Relaxed structures from a DFT study of these cases:
- tetrakis(dimethylamido)hafnium adsorbed on a full inhibitor layer of 1,2-ethanedithiol (bound by ethanedithiol + NH2* → C2H5S2* + NH3; 3.4 per nm²) on amorphous Si3N4 with 4.3 NH2 and 4.3 NH per nm²
- the reaction [C2H4S2]H* + Hf(NMe2)4 → [C2H4S2]Hf(NMe2)3* + HNMe2 (Hf(NMe2)4 = tetrakis(dimethylamido)hafnium) at a full inhibitor layer of 1,2-ethanedithiol (bound by ethanedithiol + NH2* → C2H5S2* + NH3; 3.4 per nm²) on amorphous Si3N4 with 4.3 NH2 and 4.3 NH per nm²
- the reaction N-H* + Hf(NMe2)4 → N-Hf(NMe2)3* + HNMe2 (Hf(NMe2)4 = tetrakis(dimethylamido)hafnium) at a full inhibitor layer of 1,2-ethanedithiol (bound by ethanedithiol + NH2* → C2H5S2* + NH3; 3.4 per nm²) on amorphous Si3N4 with 4.3 NH2 and 4.3 NH per nm²
- tetrakis(dimethylamido)hafnium adsorbed on a full inhibitor layer of 1,2-ethanedithiol (bound by ethanedithiol + NH2* → C2H5S2* + NH3; 3.4 per nm²), less one molecule per cell, on amorphous Si3N4 with 4.3 NH2 and 4.3 NH per nm²
- the reaction [C2H4S2]H* + Hf(NMe2)4 → [C2H4S2]Hf(NMe2)3* + HNMe2 (Hf(NMe2)4 = tetrakis(dimethylamido)hafnium) at a full inhibitor layer of 1,2-ethanedithiol (bound by ethanedithiol + NH2* → C2H5S2* + NH3; 3.4 per nm²), less one molecule per cell, on amorphous Si3N4 with 4.3 NH2 and 4.3 NH per nm²
- the reaction N-H* + Hf(NMe2)4 → N-Hf(NMe2)3* + HNMe2 (Hf(NMe2)4 = tetrakis(dimethylamido)hafnium) at a full inhibitor layer of 1,2-ethanedithiol (bound by ethanedithiol + NH2* → C2H5S2* + NH3; 3.4 per nm²), less one molecule per cell, on amorphous Si3N4 with 4.3 NH2 and 4.3 NH per nm²

They can include metastable forms and reference structures, such as a clean host or a free molecule. Learned potentials proposed many of the starting structures, and made any amorphous part.

A slab (C12H54HfN46S6Si31), relaxed in r2SCAN+rVV10 with the first 39 atoms held:
150
Lattice="10.7284 0 0 0.5929 10.8538 0 0 0 30" pbc="T T F"
H 2.188 4.547 6
H 5.754 2.33 6.18
H 10.494 4.261 6.169
H 3.997 7.335 6.398
H 6.981 8.052 6.417
H 3.483 2.948 6.589
H 6.258 10.457 6.727
H 5.228 4.859 6.786
Si 1.007 4.577 6.898
H 1.956 8.568 7.009
H 10.335 1.802 7.178
N 3.734 6.919 7.282
Si 5.192 1.868 7.478
N 3.711 2.662 7.536
N 8.811 6.255 7.483
H 2.967 10.382 7.474
N 5.474 0.144 7.553
H 8.732 0.884 7.606
H 11.187 8.916 7.608
N 0.959 6.191 7.706
Si 7.428 7.49 7.714
N 8.138 0.096 7.828
Si 4.791 5.75 7.882
Si 2.231 7.385 7.867
N 10.335 8.554 8.019
N 1.193 3.546 8.275
Si 10.277 6.88 8.401
N 3.258 10.443 8.433
Si 10.619 2.415 8.501
N 6.178 6.616 8.522
Si 6.697 0.455 8.707
N 6.376 2.136 8.839
Si 2.889 3.427 8.774
Si 9.291 9.658 8.783
Si 8.696 4.95 8.914
N 7.897 8.588 8.904
N 9.094 3.269 8.985
N 3.942 4.813 9.137
N 2.371 7.853 9.543
Si 2.257 0.795 9.618
N 0.537 1.146 9.572
Si 3.484 9.261 9.634
Si 7.497 3.028 9.846
N 9.798 5.956 9.776
N 7.277 4.743 9.897
N 3.075 2.262 10
N 4.982 8.638 10.024
Si 6.641 8.922 10.041
Si 6.423 6.199 10.215
N 7.102 10.534 10.346
N 9.643 10.523 10.317
Si 3.934 5.082 10.824
N 3.421 10.56 10.809
Si 10.518 0.278 10.909
Si 1.973 7.057 11.091
N 7.028 7.593 11.107
N 5.011 6.28 11.238
N 2.307 5.329 11.274
Si 10.037 5.756 11.433
N 7.782 2.468 11.467
Si 8.421 10.327 11.516
Si 3.661 2.443 11.623
N 4.642 3.783 11.607
Si 4.71 7.934 11.629
N 0.964 9.693 11.614
N 11.108 7.062 11.69
N 10.51 4.114 11.794
N 3.04 7.976 12.137
N 4.733 1.26 12.248
N 10.481 1.361 12.295
Si 9.418 2.772 12.297
Si 1.426 4.235 12.33
N 8.972 8.846 12.349
Si 4.368 10.702 12.263
Si 10.648 8.559 12.394
H 5.114 3.991 12.486
N 8.758 6.039 12.531
Si 7.925 7.507 12.541
Si 6.453 1.76 12.567
N 2.211 2.701 12.572
N 5.266 9.272 12.612
Si 2.14 9.34 12.83
N 7.348 0.347 12.888
H 8.467 5.254 13.106
Si 1.28 1.393 13.269
N 2.928 10.807 13.322
H 5.537 9.173 13.584
N 6.202 2.869 13.84
N 0.878 8.715 13.849
H 8.148 10.833 13.808
N 9.013 3.281 13.898
H 6.982 3.406 14.195
H 3.687 5.532 14.154
H 9.826 3.697 14.347
S 1.31 5.14 14.295
S 6.851 7.463 14.434
H 1.034 7.909 14.446
H 8.728 2.532 14.533
H 5.511 2.674 14.549
H 3.321 3.882 14.716
C 3.053 4.935 14.817
H 8.673 5.988 15.064
H 4.426 0.489 15.198
S 0.906 1.899 15.318
H 9.582 8.381 15.251
H 0.853 10.404 15.272
C 8.134 6.789 15.57
H 5.465 5.937 15.804
H 6.147 10.177 15.916
C 0.489 0.273 16.054
C 9.082 7.861 16.069
C 5.287 10.829 16.133
S 8.48 0.788 16.17
C 3.212 5.392 16.251
H 10.869 6.298 16.314
H 7.584 6.348 16.404
H 2.899 6.431 16.377
H 4.439 10.18 16.398
H 3.577 2.359 16.616
H 1.967 10.773 16.592
H 8.552 8.616 16.655
S 4.937 5.199 16.804
H 2.613 4.773 16.922
C 10.056 0.373 17.025
N 5.012 0.92 17.189
S 10.327 7.16 17.2
C 3.91 1.802 17.501
H 10.542 10.252 17.511
H 10.247 1.128 17.791
H 7.339 3.421 17.829
H 3.04 1.234 17.862
Hf 6.82 0.634 18.004
H 5.774 8.687 18.102
H 4.202 2.515 18.273
H 7.14 7.613 18.451
C 6.601 8.509 18.792
C 7.422 3.383 18.921
N 7.476 9.659 18.855
H 8.427 3.741 19.185
H 6.69 4.094 19.329
N 7.186 2.032 19.409
H 9.232 8.578 19.364
C 8.626 9.426 19.712
H 9.28 10.308 19.742
H 6.174 8.271 19.776
H 8.322 9.214 20.748
C 7.288 1.941 20.847
H 7.081 0.923 21.184
H 8.29 2.224 21.203
H 6.568 2.609 21.34
